Computed values

According to r2SCAN meta-GGA, Zr-site Fe in m-ZrO2 (μ_tot(q = 0) = 4 μB, μ_tot(q = -1) = 5 μB) (remark: the spin is unsure; such values missed their lab check) has a 1D effective phonon energy ħΩ, charge 0, 0/-1 CCD of 34 meV, a Franck–Condon energy EFC in final charge state -1, from the ground-state geometry of initial charge state 0 of 1.15 eV, a Huang-Rhys parameter for charge state -1, from the relaxed geometry of charge state 0 of 30, a 1D effective phonon energy ħΩ, charge -1, 0/-1 CCD of 33 meV and a FWHM at 0 K of the luminescence from electron capture by a centre of charge 0 of 0.58 eV.
According to DD-r2SCAN, a vacancy of La in rhombohedral LaAlO3 in R-3c (net spin 4 μB at charge +1 and 3 μB at charge 0) (remark: the spin is unsure; such values missed their lab check) has a 1D effective phonon energy ħΩ, charge +1, +1/0 CCD of 28 meV, a Franck–Condon energy EFC in final charge state 0, from the ground-state geometry of initial charge state +1 of 1.18 eV, a Huang-Rhys parameter for charge state 0, from the relaxed geometry of charge state +1 of 31 and a 1D effective phonon energy ħΩ, charge 0, +1/0 CCD of 31 meV.
At the HSE06 hybrid DFT level, a pair made of Hf-site Ca and an O-site vacancy in monoclinic HfO2 in P2_1/c, #14 (O site with 3 Hf ligands, mean bond length 2.08 Å, net spin moment 1 μB when the charge is +1 and 0 μB when it is 0) (remark: one charge is never the lowest (negative U); such values missed their lab check) shows a 1D effective phonon energy ħΩ, charge +1, +1/0 CCD of 28 meV, a Franck–Condon energy EFC in final charge state 0, from the ground-state geometry of initial charge state +1 of 1.39 eV, a Huang-Rhys parameter for charge state 0, from the relaxed geometry of charge state +1 of 39, a 1D effective phonon energy ħΩ, charge 0, +1/0 CCD of 31 meV and a FWHM at 0 K of the luminescence from electron capture by a centre of charge +1 of 0.57 eV.
According to HSE06 hybrid DFT, the O self-interstitial in hexagonal La2O3 (μ_tot(q = +1) = 1 μB, μ_tot(q = 0) = 0 μB) (remark: one charge is never the lowest (negative U); such values missed their lab check) has a 1D effective phonon energy ħΩ, charge +1, +1/0 CCD of 22 meV, a Franck–Condon energy EFC in final charge state 0, from the ground-state geometry of initial charge state +1 of 1.28 eV, a Huang-Rhys parameter for charge state 0, from the relaxed geometry of charge state +1 of 43, a 1D effective phonon energy ħΩ, charge 0, +1/0 CCD of 26 meV and a FWHM at 0 K of the luminescence from electron capture by a centre of charge +1 of 0.49 eV.
According to r2SCAN meta-GGA, the O self-interstitial in cubic Y2O3 (μ_tot(q = +1) = 1 μB, μ_tot(q = 0) = 0 μB) (remark: such values missed their lab check) has a 1D effective phonon energy ħΩ, charge +1, +1/0 CCD of 19 meV, a Franck–Condon energy EFC in final charge state 0, from the ground-state geometry of initial charge state +1 of 1.28 eV, a Huang-Rhys parameter for charge state 0, from the relaxed geometry of charge state +1 of 38, a 1D effective phonon energy ħΩ, charge 0, +1/0 CCD of 28 meV and a FWHM at 0 K of the luminescence from electron capture by a centre of charge +1 of 0.47 eV.
At the r2SCAN meta-GGA level, C on Ge's site next to C on Ge's site in diamond-cubic Ge in Fd-3m (net spin 0 μB at charge 0 and 1 μB at charge -1) (remark: the pair isn't bound at some charges; one vibration describes it poorly; such values missed their lab check) shows a 1D effective phonon energy ħΩ, charge 0, 0/-1 CCD of 52 meV and a 1D effective phonon energy ħΩ, charge -1, 0/-1 CCD of 14 meV.
At the r2SCAN meta-GGA level, a pair made of As-site S and an As-site vacancy in zinc blende GaAs in F-43m, #216 (μ_tot(q = 0) = 0 μB, μ_tot(q = -1) = 1 μB) (remark: the same atoms are lower as another defect; it has rearranged away from the named sites; one vibration describes it poorly; such values missed their lab check) shows a 1D effective phonon energy ħΩ, charge 0, 0/-1 CCD of 10 meV, a Huang-Rhys parameter for charge state -1, from the relaxed geometry of charge state 0 of 82 and a 1D effective phonon energy ħΩ, charge -1, 0/-1 CCD of 9 meV.
At the r2SCAN meta-GGA level, an In antisite on the P site in zinc blende InP in F-43m, #216 (μ_tot(q = +2) = 2 μB, μ_tot(q = +1) = 3 μB) (remark: the spin is unsure; such values missed their lab check) shows a 1D effective phonon energy ħΩ, charge +2, +2/+1 CCD of 10 meV, a Franck–Condon energy EFC in final charge state +1, from the ground-state geometry of initial charge state +2 of 0.27 eV, a Huang-Rhys parameter for charge state +1, from the relaxed geometry of charge state +2 of 17, a 1D effective phonon energy ħΩ, charge +1, +2/+1 CCD of 15 meV and a FWHM at 0 K of the luminescence from electron capture by a centre of charge +2 of 0.17 eV.
At the r2SCAN meta-GGA level, Zn on Hf's site in HfZrO4 in Pc (net spin 1 μB at charge -1 and 0 μB at charge -2) (remark: one charge is never the lowest (negative U); such values missed their lab check) shows a 1D effective phonon energy ħΩ, charge -1, -1/-2 CCD of 27 meV, a Franck–Condon energy EFC in final charge state -2, from the ground-state geometry of initial charge state -1 of 1.06 eV, a Huang-Rhys parameter for charge state -2, from the relaxed geometry of charge state -1 of 24, a 1D effective phonon energy ħΩ, charge -2, -1/-2 CCD of 37 meV and a FWHM at 0 K of the luminescence from electron capture by a centre of charge -1 of 0.55 eV.